Calculated properties

Task: estimate the r2SCAN and r2SCAN+rVV10 result for triclinic AgBSe₂ (#2).
Answer: highest infrared-active longitudinal optical mode frequency 806 cm⁻¹

Q: What does HSE give for monoclinic SmKP₄O₁₂ (#15)?
A: The ε_inf is 2.52, the refr. index is 1.59, the birefringence magnitude is 0.009, the normal-incidence reflectance below the band gap is 0.052 and the clamped-ion polarisability is 19.4 Å³ per formula unit.

Q: What does r²SCAN give for rhombohedral K₂MgSe₂O₆ (#166)?
A: The specific heat capacity at constant volume cV (T = 298 K) is 0.609 J/(g K).

Q: What does r2SCAN + spin-orbit coupling give for p-type carriers in rhombohedral Sr₂NI (#166) (remark: The holes are so heavy that they may hop rather than move in bands, which the calculation assumes)?
A: The Seebeck coefficient S at T = 600 K and doping concentration 1e+18 cm⁻³ is 906 μV/K, the Seebeck coefficient S at T = 600 K and doping concentration 1e+19 cm⁻³ is 708 μV/K, the Seebeck coefficient S at T = 600 K and doping concentration 1e+20 cm⁻³ is 509 μV/K and the Seebeck coefficient S at T = 600 K and doping concentration 1e+21 cm⁻³ is 311 μV/K.

Task: estimate the r2SCAN + spin-orbit coupling result for electrons in AlGeSe (R-3m) (remark: The undoped crystal's own electrons and holes change the coefficient by 10 μV/K or more up to 10¹⁸ per cm³ at 900 K, and the second set's often at heavier doping and lower temperature too. Those values hang on the gap, and on giving electrons and holes the same relaxation time. r2SCAN usually makes a gap too narrow. HSE06 gives these bands a gap of 1.27 eV).
Answer: Seebeck coefficient S at T = 300 K and doping concentration 1e+18 cm⁻³ -555 μV/K, Seebeck coefficient S at T = 300 K and doping concentration 1e+19 cm⁻³ -358 μV/K, Seebeck coefficient S at T = 300 K and doping concentration 1e+20 cm⁻³ -169 μV/K and Seebeck coefficient S at T = 300 K and doping concentration 1e+21 cm⁻³ -46 μV/K

Q: What does r²SCAN give for monoclinic WCa₂O₅ (#5)?
A: The root-mean-square displacement of Ca along one axis at 0 K is 0.047 Å, the root-mean-square displacement of W along one axis at 0 K is 0.030 Å and the root-mean-square displacement of O along one axis at 0 K is 0.059 Å.

Task: estimate the PBEsol + spin-orbit coupling result for Np (Pnma).
Answer: vF,rms 0.11 ×10⁶ m/s, Allen–Dynes logarithmically averaged phonon energy 14 meV, λ-weighted rms phonon frequency √⟨ω²⟩ 15 meV, Eliashberg function moment 2∫ω α²F(ω) dω 84 meV², phonon energy at which the cumulative electron-phonon coupling λ(ω) reaches half its total 14 meV and maximum phonon energy 25 meV

Q: What does r²SCAN give for LiLa2RuO6 (P21/c)?
A: The calculated lowest direct bandgap is 1.28 eV.

Q: What does HSE06 + spin-orbit coupling give for p-type carriers in tetragonal MgCu₂GeTe₄ (#121)?
A: The Seebeck coefficient S at T = 900 K and doping concentration 1e+18 cm⁻³ is 276 μV/K, the Seebeck coefficient S at T = 900 K and doping concentration 1e+19 cm⁻³ is 392 μV/K, the Seebeck coefficient S at T = 900 K and doping concentration 1e+20 cm⁻³ is 213 μV/K and the Seebeck coefficient S at T = 900 K and doping concentration 1e+21 cm⁻³ is 85 μV/K.

Q: What does r2SCAN + spin-orbit coupling give for electrons in CsK2Ho(PO4)2 (P-3m1)?
A: The Seebeck coefficient S at T = 300 K and doping concentration 1e+18 cm⁻³ is -397 μV/K, the Seebeck coefficient S at T = 300 K and doping concentration 1e+19 cm⁻³ is -208 μV/K, the Seebeck coefficient S at T = 300 K and doping concentration 1e+20 cm⁻³ is -68 μV/K and the Seebeck coefficient S at T = 300 K and doping concentration 1e+21 cm⁻³ is -25 μV/K.

Q: What does HSE06 + spin-orbit coupling give for electrons in the conduction band of rhombohedral Ba₆SrZrB₆O₁₈ (#148) (remark: The electrons are so heavy that they may hop rather than move in bands, which the calculation assumes)?
A: The maximum PF/τ at 300 K is 2.8 ×10¹⁰ W/(m K² s), the maximum PF/τ at 600 K is 2.5 ×10¹⁰ W/(m K² s) and the maximum PF/τ at 900 K is 2.0 ×10¹⁰ W/(m K² s).

Task: estimate the r2SCAN+rVV10 result for (NH4)2PO3F (Pna21).
Answer: spontaneous polarization Ps 5.9 μC cm⁻², barrier height for polarisation switching, upper bound 18.7 meV atom⁻¹, potential-well depth of the polar phase (upper limit) 18.7 meV atom⁻¹, upper bound on the theoretical polarization switching field 95.1 MV/cm and nonpolar reference energy per atom above the polar state 18.7 meV atom⁻¹